Computed values

compound	space group	functional	volume per atom [Å^3/atom]
Co3NiHfZrSi4	P2, no. 3	MACE-MPA-0 (machine-learned potential)	13.6